DFT results

With HSE06 on r2SCAN geometries, we obtain for a Ga atom (bonded to 6 O; 3.44 Å from the defect) at an O vacancy holding two H (charge 0; as two H on metals; the missing O was bonded to 3 Ga; nearest metals Ga at 1.8 Å, Ga at 1.9 Å, Ga at 2.0 Å, Ga at 2.8 Å and Ga at 3.2 Å) in am-Ga₂O₃ (remark: such values missed their lab check; a learned potential made the glass) a ⁷¹Ga QCC (C_Q) of 15.8 MHz.

With hybrid DFT (HSE06), we obtain for a K–Ga defect pair (Kᵢ–Ga_Si) in α-quartz silicon(IV) oxide (space group No. 154) (charge +1, spin 1/2, about C1 symmetry, nucleus: Si with 4 O at 1.60 to 1.62 Å, 3.53 Å from the atom with the most spin) (remark: HSE06, which gave the structure, may spread the hole too far) an atomic spin population (Voronoi partitioning) of 0.000 electrons, a Ns↑ − Ns↓ in the atom's PAW sphere of -0.001 electrons, a p-orbital spin population in the atom's PAW sphere of -0.001 electrons and a d-orbital spin population in the atom's PAW sphere of 0.001 electrons.

Calculations on La-doped antipolar orthorhombic Pbca ZrO₂ with 6.25% La on the cation sites and 1.56% charge-compensating O vacancies on the O sites (+1% biaxial strain relative to the polar phase's (111) plane, lowest-energy orientation for this phase, one Zr₃₀La₂O₆₃ SQS cell) with DFT (r2SCAN) (remark: not checked against measurements) yield an energy difference from the polar Pca2_1 film, E − E_film(Pca2_1) of -2.3 meV per formula unit.

With r2SCAN ΔSCF on r2SCAN+rVV10 geometries, we obtain for a surface O atom (bonded to H and 2 Hf; 0.2 Å above the adsorbate-free surface's top heavy atom) beside reacted HCOOH (split into CHO2 (on Hf) and H (on O)) on clean monoclinic HfO₂(001) slab (at a coverage of 0.95/nm²) (remark: its lab check passed, but had no case like this; the surface is metastable, as it has a lower form; other products may be lower) a binding energy Eb of the oxygen 1s level with respect to the vacuum level of the surface without adsorbates (calibrated to one measured line) of 537.69 eV, an O 1s core-level shift with respect to the substrate line of 1.64 eV, a ΔBE_initial(O 1s) vs. substrate peak of 0.49 eV and a final-state contribution to the O 1s core-level shift relative to the substrate peak of 1.15 eV.

Calculations on RuO₄ adsorbed on Ru(101̄5) already carrying 8.9 NH adsorbates per square nanometre (periodic surface cell of 1.35 square nanometres) with RPBE//rev-vdW-DF2 (remark: the same calculation in rev-vdW-DF2 missed its lab check on clean surfaces; the layer rearranges into a higher form than its reference, and a lower one may exist) yield an adsorbate binding energy (negative = attractive) of -2.19 eV.

With PBEsol at r2SCAN's lattice, we obtain for Be on Ga's site next to S on As's site in CuAu-I ordered InGaAs2 (space group P-4m2) (In and Ga in alternate (001) planes (the real alloy is mostly random), charge 0, Cs symmetry, local vibrational mode: the highest of 3) an ω_harm (64-site cell, 1 k-point) of 447 cm-1.

Calculations on P on Si's site near the interface of HfO2/SiO2 on Si(001) (depth 2.1 Å in the Si, upper (001) face against SiO₂, interface 1) with HISS (remark: one site in one model; shallow levels aren't counted; includes a wider rearrangement of the stack) yield a charge state of lowest formation energy with EF at the silicon valence band edge of 1 e and a thermodynamically stable charge state for EF at the Si CBM of 0.00 e.

With transition-state theory with Eckart tunneling on ωB97M-V//ωB97X-D3(BJ), we obtain for the gas-phase ligand exchange Cu(dmap)2 + Zn(C2H5)2 → Cu(C2H5)(dmap) + Zn(C2H5)(dmap) (dmap: 1-dimethylamino-2-propoxide) (remark: not checked against measurements; overstated, as the saddle lies below the reactants) a log10 of the high-pressure-limit rate constant (cm³ molecule⁻¹ s⁻¹) at 100 °C of -15.2, a log10 of the high-pressure-limit rate constant (cm³ molecule⁻¹ s⁻¹) at 200 °C of -14.7, a log10 of the high-pressure-limit rate constant (cm³ molecule⁻¹ s⁻¹) at 300 °C of -14.9 and a log10 of the high-pressure-limit rate constant (cm³ molecule⁻¹ s⁻¹) at 400 °C of -15.1.

With r2SCAN molecular dynamics, we obtain for the recoil ejection of Al from the surface of bare non-crystalline Al₂O₃ (1.11 nm² slab at 0 K, Al launched at 19.55 eV along the outward normal from 1.23 Å below the top atom, 4 bonds to substrate O, single run) (remark: a learned potential made the glass) a ΔPE at 41.75 fs of 12.71 eV, a ΔPE at 49.37 fs of 13.67 eV, a ΔPE at 59.38 fs of 14.56 eV, a ΔPE at 70.33 fs of 15.08 eV and a ΔPE at 80.11 fs of 15.66 eV.

With RPBE//r2SCAN+rVV10, we obtain for the etch reaction ZnCl2(s) + 2 H2O(g) → Zn(OH)2(g) + 2 HCl(g) of ZnCl₂ bulk (space group Pna21) (remark: only r2SCAN+rVV10 has a lab check's verdict) an overall reaction energy per atom removed of 2.29 eV.

Calculations on O vacancy with added Se near the amorphous SiO₂/amorphous InGaZnO₄ interface (z = 1.3 Å into amorphous InGaZnO₄, with z = 0 at interface 1) with TASK (remark: one site in one model; the glass itself may hold the carrier; the passivant doesn't stay bonded at the defect; includes a wider rearrangement of the stack; an unsure charge correction; the same calculation in HSE06 missed its lab check) yield a (+6/+4) charge transition level above the VBM of amorphous InGaZnO₄ of 0.48 eV.

With HISS, we obtain for one H atom captured in an O vacancy in a-AlSnZnO_x (Al:Sn:Zn = 1:2:4) (site-averaged value) (remark: a learned potential made the glass; not checked against measurements) a ΔE‡ of the lowest-barrier hop from H on metal to hydroxyl, defect charge +1 of 1.46 eV and an easiest single-hop barrier for hydrogen migration among the metal cations, charge state +1 of 1.60 eV.

With optB88-vdW//rev-vdW-DF2, we obtain for Rh(CH₂CHCHCH)_ads → Rh_ads + CH₂CHCHCH_ads on rhodium (100) (remark: the same calculation in rev-vdW-DF2 missed its lab check) an activation energy from the adsorbed reactant of 0.30 eV.

Calculations on an O–O defect pair (OP–OP) in indium monophosphide (InP) (charge +2, C2v symmetry, local vibrational mode: the 4th highest of 6, shared by the defect's O and O) with DFT (r2SCAN) (remark: the structure may be metastable in r2SCAN) yield an ω_harm of 381 cm-1 and a harmonic vibrational wavenumber after ¹⁶O → ¹⁸O substitution of both defect O atoms of 361 cm-1.

With PBE0-D3(BJ)//ωB97X-D3(BJ), we obtain for the product complex (PC) for the abstraction RuF₅(g) + GeH₃(g) → RuF₄(g) + GeH₃F(g) (quintet) (remark: not checked against measurements) a H − H(separated reactants) at 298 K of -330.9 kJ/mol.

With HSE06 (relaxed in HSE06), we obtain for an O vacancy in amorphous In-Ga-Zn oxide (In:Ga:Zn = 1:4:1) (mean over sites) (remark: a learned potential made the glass; not checked against measurements) a lowest one-hop vacancy diffusion barrier, q = +2 of 0.67 eV.